Calculated properties

When Si-H bond oxidation by HO2⁻ in water (Si cluster model Si(SiH3)3-H) (reactants plus 2 explicit H2O, etchant conc. 1 M, multistep oxidative route) is calculated with ωB97M-V/SMD//B3LYP-D4 (remark: this method missed its lab check), the free energy of the pre-reaction complex with respect to the isolated reactants at 25 °C is 28.6 kJ mol⁻¹, the G_rel of the 1st TS (forming Si–O bond, 25 °C, zero at separated reactants) is 33.4 kJ mol⁻¹, the ΔG of the adduct intermediate with respect to the separate reactants at 25 °C is 28.4 kJ mol⁻¹ and the relative free energy of the product complex (PC) at 25 °C, with the sum of the isolated reactants set to zero is -403.2 kJ mol⁻¹. We ran r2SCAN+rVV10 on the etch step (*CH2)SiF(CH3)2 + HF(g) + H2O(g) → *CH3 + H2O(g) + SiF2(CH3)2(g) (HF breaking the last Si-C back bond, with H2O as the proton's relay) on (101) surface of α-cristobalite SiO2 with a single-silanol density of 4.9 nm⁻² (1.63 nm² supercell) and found that its vacuum-referenced highest occupied eigenvalue of the slab prior to the step is -7.63 eV, its lowest unoccupied level of the slab relative to the vacuum level before reaction is -1.11 eV and its dipole change Δμ per cell along the outward surface normal (TS minus starting surface) is -0.36 e Å. When a C atom (bonded to 2 N, and to Ti of the surface) of intact adsorbed 1,3-dimethylimidazol-2-ylidene on anatase TiO2(001) hydroxylated to 4.7 terminal OH groups/nm² (areal coverage of 0.78 per square nanometer) is calculated with PBEsol ΔSCF on r2SCAN+rVV10 geometries (remark: not checked against measurements; the real surface's full reconstruction is left out; at best metastable, as a reacted form is lower), the C 1s core-level shift vs. C bonded to 2 N in gas-phase 1,3-dimethylimidazol-2-ylidene is 0.89 eV. When Te at the O position in beta-Ga2O3 in C2/m, monoclinic (charge +2, on the O site with 3 Ga at 1.84 to 1.94 Å, atom: Te with 1 O at 2.04 Å and 4 Ga at 2.53 to 3.11 Å, part of the defect) is calculated with PBEsol ΔSCF on r2SCAN geometries (remark: such values missed their lab check, which had only other elements), the Te 3d binding energy minus that of tellurium substituting for oxygen in charge state 0 is 2.21 eV. We ran DD-RSH-CAM on Ca at the Sb position in rhombohedral Sb2Te3 (remark: this method missed its lab check) and found that its most positive stable charge is 0.00 e and its minimum stable charge q_min is -1 e. When In on Ga's site next to interstitial N in wurtzite GaN in P63mc (net spin 2 μB at charge +1 and 1 μB at charge 0, in a metastable form at charge 0) is calculated with HSE06 + one-dimensional multiphonon theory (remark: the pair isn't bound at some charges; other routes probably dominate; such values missed their lab check badly, and real capture can be far faster), the direct nonradiative multiphonon electron capture cross section at room temperature, initial charge state +1 is 4.7e-17 cm², the direct nonradiative multiphonon electron capture cross section at T = 150 K, initial charge state +1 is 8.5e-17 cm², the direct nonradiative multiphonon electron capture cross section at T = 450 K, initial charge state +1 is 3.8e-17 cm², the electron trapping coefficient at room temperature via direct multiphonon emission, trap charge state +1 prior to capture is 1.2e-09 cm³/s and the E_a of the electron capture cross section around 300 K, defect initially in charge state +1 is -0.02 eV. We ran harmonic transition-state theory on r2SCAN+rVV10//rev-vdW-DF2 on the reaction SiH3CH3* → SiH2CH3* + H* on Si-terminated TaSi2(10-12) precovered with 15.7 F per nm² (1.53 nm² cell) (remark: the same calculation in rev-vdW-DF2 missed its lab check on clean surfaces' barriers; the surface itself rearranges; the layer rearranges into a lower form than its reference; the layer has a lower arrangement that the search missed; counts from the reactant's rearranged layer; the search may have missed a lower arrangement of the layer; may include a further rebuilding of the surface) and found that its log₁₀ of the forward rate constant k_f (s⁻¹) at 200 °C is 7.9, its log₁₀ of the forward rate constant k_f (s⁻¹) at 300 °C is 8.7 and its log₁₀ of the forward rate constant k_f (s⁻¹) at 400 °C is 9.3. We ran r2SCAN on r2SCAN+rVV10 geometries on an O atom (bonded to C and Si, and to Hf of the surface) of intact adsorbed SiMe3(OMe) on fluorinated (-111) surface of monoclinic HfO2 with 18.3 F atoms per nm² (areal coverage of 0.76 per square nanometer) (remark: the surface is metastable, as it has a lower form; a bond of the surface opens) and found that its ground-state q_Bader(O) is -1.32 e, its Bader charge of O with the core hole (hole charge included) is -0.78 e and its Bader electrons gained by the adsorbate upon core-hole creation (overestimates the charge transfer) is 0.17.